Simulation summary

HSE06//r2SCAN+rVV10 run on initially clean a-InGaZnO4 after O → 2 F exchange at 1.7 O sites per nm², removal of one surface atom as ZnF2(g), 1.16 nm² slab cell (remark: not checked against measurements; an upper bound; one patch of a glass that a learned potential made) finished: lowest removal energy found among the sites, with any ligands supplied by the surface = 3.50 eV
DFT (LDA) run on 3L WSe2 (AbA/BcB/AbA), stacking listed bottom to top, anions in uppercase, symmetric dual-gate doping, electronic temperature 300 K, fixed atomic positions (remark: not checked against measurements) finished: fraction of free carriers localised on layer 1 from the bottom at an electron concentration of 1×10¹³ cm⁻² = 0.31, fraction of free carriers localised on layer 2 from the bottom at an electron concentration of 1×10¹³ cm⁻² = 0.38, fraction of free carriers localised on layer 3 from the bottom at an electron concentration of 1×10¹³ cm⁻² = 0.31, fraction of free carriers localised on layer 1 from the bottom at an electron concentration of 3×10¹³ cm⁻² = 0.32, fraction of free carriers localised on layer 2 from the bottom at an electron concentration of 3×10¹³ cm⁻² = 0.35, fraction of free carriers localised on layer 3 from the bottom at an electron concentration of 3×10¹³ cm⁻² = 0.32
PBE0-D3(BJ)//ωB97X-D3(BJ) run on gas-phase dissociative ionization e⁻ + CoMe2 → CoMe + CH3⁺ + 2 e⁻ (remark: not checked against measurements) finished: thermodynamic threshold energy at 0 K = 12.11 eV
ωB97X-D3(BJ) run on gaseous WH2Cl4⁺, doublet, rearranged, cation of: tetrachlorodihydridotungsten finished: minimum Hirshfeld spin population on any Cl atom = 0.04, highest Cl Hirshfeld spin population = 0.10
BEEF-vdW on rev-vdW-DF2 geometries run on adsorbate-free Mo(110) surface, ordered monolayer of the phosphonic acid C2H7O3P (R-PO(OH)2 → RPO3H* + ½ H2, R = ethyl), 4.09 molecules per square nanometre, with 2 in the computational cell (remark: not checked against measurements) finished: SAM formation energy per molecule vs the unfunctionalized surface and gas-phase precursor (negative if exothermic) = -2.27 eV, φ (uncoated substrate) = 4.80 eV
DFT-PBEsol run on P21/c monoclinic phase of HfO2 with Ce dopants occupying 6.25% of cation sites, epitaxial constraint: polar phase (111), biaxial strain -2%, orientation of lowest energy for this phase, 1 SQS, Hf30Ce2O64 (remark: not checked against measurements; the monoclinic phase is strongly distorted) finished: min(apc, bpc, cpc) = 5.039 Å, median of the three pseudocubic lattice parameters = 5.161 Å, longest pseudocubic lattice constant = 5.354 Å
DFT-r2SCAN run on diffusion of the Al vacancy along the coincidence interface of NiAl(110) with Si-terminated 3C-SiC(111), matched at 10:14 surface cells, rotated by 10.9°, SiC strained by 1.4% and -0.6% (remark: this method missed its lab check; an idealized interface) finished: migration barrier along [001] = 1.96 eV, migration barrier along [1-10] = 1.79 eV, lowest activation energy for migration along the boundary minus that in the bulk = -0.20 eV, migration barrier in the easiest direction minus the bulk's, plus the segregation energy = -0.76 eV
DFT-r2SCAN run on tetragonal GeSi3 (P-4m2), substitutional Gd on the Si site, ordered alloy, 2g site coordinated by 2 Si and 2 Ge, mean distance 2.38 Å finished: r_min(Gd–Ge), charge state q = +1 = 2.69 Å, off-center displacement of Gd (charge state +1) = 0.97 Å, r_min(Gd–Ge), charge state q = 0 = 2.72 Å, off-center displacement of Gd (charge state 0) = 0.87 Å, r_min(Gd–Si), charge state q = -1 = 2.79 Å, off-center displacement of Gd (charge state -1) = 0.97 Å
HSE06 (partly with r2SCAN force constants) + T-matrix and Boltzmann transport run on zinc(II) oxide, substitutional Mg on the Zn site, isotropic average, with 1e20 neutral defects per cm³ (remark: the same calculation in r2SCAN missed its lab check) finished: reduction in lattice thermal conductivity at 300 K = 9.3 %, thermal resistivity increment ΔW (300 K) = 1.9 m K/kW
DFT-PBEsol run on clean (2 × 1) Ge(001) surface, band of the scissor of SiH2 bonded to Ge and Si (mixed with the antisymmetric deformation of SiH3 bonded to Si; one mode per cell) at the reacting site after the step Si2H6(g) → Si2H5* + H* (at neighbouring atoms of two dimers in one row (bare Ge and bare Ge)), 2.6 nm² per periodic cell (remark: the product may have lower forms) finished: vibrational frequency in the harmonic approximation = 856 cm^-1
DFT-r2SCAN run on gallium(III) phosphide, substitutional W on the Ga site, q = +1, 2 unpaired spins finished: W self-force constant (same in all directions) = 19.6 eV/Å²
LAK on r2SCAN geometries run on non-crystalline In–Ga–Zn oxide with [In]:[Ga]:[Zn] = 4:1:1, In atom (bonded to 5 O and 1 H; to 6 O without the defect; 1.90 Å from the defect) at an O vacancy holding two H (charge 0; as two H on metals; the missing O was bonded to 2 In, 1 Ga and 1 Zn; nearest metals Ga at 2.0 Å, In at 2.4 Å, Zn at 2.4 Å, In at 2.5 Å and In at 3.2 Å) (remark: such values missed their lab check, which had only other elements; a learned potential made the glass) finished: ¹¹⁵In quadrupolar coupling constant C_Q = 173 MHz
rev-vdW-DF2 run on surface reaction Ir(CH2CHCH2)(CO)3(a) → Ir(CO)3(a) + CH2CHCH2(a) over Si-terminated IrSi(011) (axes b < a < c) finished: Ir-C bond length in the transition state (breaking bond) = 2.99 Å, transition-state imaginary-mode wavenumber with immobile slab atoms, sign dropped = 43 cm^-1, net Bader charge of the adsorbate at the transition state = -1.38 e, ZPE correction to Ea,fwd = -0.04 eV
PBEsol ΔSCF on r2SCAN+rVV10 geometries run on clean (100) surface of silicon with p(2×2) ordering of buckled dimers, C atom (in C2H6N; bonded to 3 H and N; one of 2 alike) of reacted SiH(NMe2)3 (split into C4H13N2Si (on Si) and C2H6N (on Si)), 0.85 nm⁻² coverage (remark: its lab check passed, but had no case like this; other products may be lower) finished: binding energy Eb of the carbon 1s level with respect to the vacuum level of the surface without adsorbates (calibrated to one measured line) = 290.57 eV
ωB97M(2)//PBE0-D3(BJ) run on gas-phase reaction HfCl3Br → HfCl3 + Br (remark: not checked against measurements) finished: bond dissociation enthalpy at 298 K = 436.8 kJ mol⁻¹
HSE06 on r2SCAN geometries run on cubic boron nitride (F-43m), 90° Shockley partial dislocation, b = 1/6⟨112⟩, line direction ⟨110⟩, slip plane (111), lowest-energy core found, periodic dislocation dipole, core separation 12 Å (remark: this method missed its lab check) finished: E_HOMO − E_VBM(bulk) over both dislocation cores, with bulk Eg = 5.79 eV = 1.91 eV, lowest empty electronic level of the two cores, referenced to the bulk Ev (Eg,bulk = 5.79 eV) = 3.31 eV